We ran rev-vdW-DF2 on B-doped stepped Mo(321) (one dopant atom on the Mo site 4.0 Å below the surface) (remark: this method missed its lab check on pure metals) and found that its substitution energy (B taken from gaseous BH3 minus 3/2 H2, Mo returned to solid Mo) is 0.88 eV.
We ran RPBE on rescaled rev-vdW-DF2 geometries on a single B-for-Si substitution 2.8 Å deep in the Si/Ti-terminated C54-TiSi2(131) slab (crystal axes a, b, c in order of increasing length) (remark: the same calculation in rev-vdW-DF2 missed its lab check on pure metals) and found that its substitution energy (B taken from gaseous BH3 minus 3/2 H2, Si returned to solid Si) is 0.65 eV and its segregation energy (from the like site 4.6 Å deep, negative if this site is favored) is -0.21 eV.